crystal; symmetry; case; functional; result
InAl5As6; P1; neutral O interstitial, 36-atom cell; DSH; "computed widest band gap in the vicinity of the Fermi level 2.258 eV; computed electronic gap between occupied and empty levels 2.258 eV"
Mg₂S₄SeZn₃; No. 119; (100) surface plane, film 7.8 angstroms in thickness; HSE06; "average nearest-neighbour interatomic distance 2.343 angstrom; vertical distance between the film's topmost and bottommost nuclei 6.630 angstrom; minimum atomic pair distance r_min 2.284 angstrom"
Cu₇In₆; No. 166; (10-11) surface plane, film 13.3 angstroms in thickness; PET-MAD-S 1.6 (machine-learned potential); surface energy σ 0.69 J/m^2
AuSbSn₂; No. 160; neutral Va_{Au}, supercell of 28 atoms; MS-B86bl; DOS within ~0.4 eV of E_F 0.497 states/eV per atom